Computed values

rev-vdW-DF2 run on substitutional point defect Cl_N in an unsupported h-BN monolayer (remark: depends on the cell's size; a lower bound, as the guest's own compounds aren't counted; not checked against measurements) finished: formation energy when neutral (B-rich, with Cl from Cl2 gas) = 1.91 eV, formation energy when neutral (N-rich, with Cl from Cl2 gas) = 4.46 eV
HSE06 hybrid DFT run on Nb on Mo's site beside N on S's site in free-standing monolayer 2H-MoS2 (remark: not checked against measurements) finished: formation energy when neutral (from bcc Nb, N2 gas, bcc Mo and α-S) = 1.53 eV
HSE06 hybrid DFT run on CH-substituted 1T-HfS₂ single layer, CH on the S sublattice, free-standing (remark: depends on the cell's size; not checked against measurements) finished: formation energy when neutral (from graphite, H2 gas and α-S) = 4.14 eV
rev-vdW-DF2 run on C substituting for Se in free-standing monolayer 1T-PtSe₂ (remark: depends on the cell's size; a lower bound, as the guest's own compounds aren't counted; not checked against measurements) finished: formation energy when neutral (Pt-rich, with C from graphite) = 3.15 eV, formation energy when neutral (Se-rich, with C from graphite) = 3.59 eV
HSE06 hybrid DFT run on O on As's site in free-standing monolayer arsenene (buckled honeycomb) (remark: depends on the cell's size; not checked against measurements) finished: formation energy when neutral (from O2 gas and solid As) = -0.06 eV, formation energy when neutral (with As from the monolayer itself and the rest from the elements) = -0.09 eV
r²SCAN+rVV10 run on Hf substituting for Zr in free-standing monolayer 1T-ZrS₂ (remark: not checked against measurements) finished: formation energy when neutral (from hcp Hf and hcp Zr) = -0.01 eV
HSE06 hybrid DFT run on Re on W's site in free-standing monolayer WSe2 (2H) under 4% biaxial tension (remark: depends on the cell's size; a hybrid suits the metal reservoir poorly; a lower bound, as the guest's own compounds aren't counted; not checked against measurements) finished: formation energy when neutral (W-rich, with Re from hcp Re) = 1.34 eV, formation energy when neutral (Se-rich, with Re from hcp Re) = -0.46 eV
HSE06 hybrid DFT run on Mn on Mo's site beside a vacancy of Te in free-standing monolayer 2H-MoTe2 (remark: a hybrid suits the metal reservoir poorly; a lower bound, as the guest's own compounds aren't counted; not checked against measurements) finished: formation energy when neutral (Mo-rich, with Mn from α-Mn) = 2.22 eV, formation energy when neutral (Te-rich, with Mn from α-Mn) = 1.72 eV
HSE06 hybrid DFT run on same-plane divacancy V_2Se in freestanding 1L-GeSe (puckered phase) (remark: the same atoms are lower as another defect; not checked against measurements) finished: formation energy when neutral (from solid Se) = 3.28 eV, formation energy when neutral (Ge-rich) = 2.56 eV, formation energy when neutral (Se-rich) = 3.28 eV
HSE06 hybrid DFT run on Te on Ga's site in free-standing monolayer GaTe (remark: not checked against measurements) finished: formation energy when neutral (from solid Te and solid Ga) = 2.44 eV, formation energy when neutral (Ga-rich) = 3.37 eV, formation energy when neutral (Te-rich) = 1.51 eV
HSE06 hybrid DFT run on Ni adatom defect in free-standing monolayer GaSe (remark: the same atoms are lower as another defect; a hybrid suits the metal reservoir poorly; not checked against measurements) finished: formation energy when neutral (from fcc Ni) = 2.06 eV
r²SCAN+rVV10 run on CH on Se's site in free-standing monolayer 2H-MoSe2 (remark: a carrier spreads over the cell; a lower bound, as the guest's own compounds aren't counted; not checked against measurements) finished: formation energy when neutral (Mo-rich, with C from graphite and H from H2 gas) = 1.39 eV, formation energy when neutral (Se-rich, with C from graphite and H from H2 gas) = 2.41 eV